- diamond-cubic Ge (Fd-3m), Sb on Ge's site next to a vacancy of Ge, at the measured lattice, charge 0, spin 1/2, about Cs symmetry, nucleus: Ge with 4 Ge at 2.45 to 2.49 Å, 5.98 Å from the atom with the most spin, mean of 2 alike: hybrid DFT (HSE06) (remark: the isotropic part lacks core polarization) ⁷³Ge principal hyperfine coupling constant of smallest magnitude -12.3 MHz, intermediate-magnitude principal value of the ⁷³Ge hyperfine tensor -12.5 MHz, principal ⁷³Ge HFCC of greatest magnitude -15.4 MHz
- zinc-blende SiGe (F-43m), Re on Si's site, an ordered alloy, charge 0, spin 1/2, about D2d symmetry, nucleus: Ge with 4 Si at 2.40 Å, 6.05 Å from the atom with the most spin, mean of 4 alike: hybrid DFT (HSE06) (remark: the isotropic part lacks core polarization) ⁷³Ge principal hyperfine coupling constant of smallest magnitude 0.56 MHz, intermediate-magnitude principal value of the ⁷³Ge hyperfine tensor 0.57 MHz, principal ⁷³Ge HFCC of greatest magnitude 1.07 MHz
- rutile GeO2 (P42/mnm), Ga on Ge's site next to a vacancy of O, charge 0, spin 1/2, about Cs symmetry, nucleus: Ge with 5 O at 1.79 to 1.85 Å, 3.63 Å from the atom with the most spin: hybrid DFT (HSE06) (remark: this charge is never the stable one; the isotropic part lacks core polarization) ⁷³Ge principal hyperfine coupling constant of smallest magnitude -17.5 MHz, intermediate-magnitude principal value of the ⁷³Ge hyperfine tensor -17.6 MHz, principal ⁷³Ge HFCC of greatest magnitude -21.2 MHz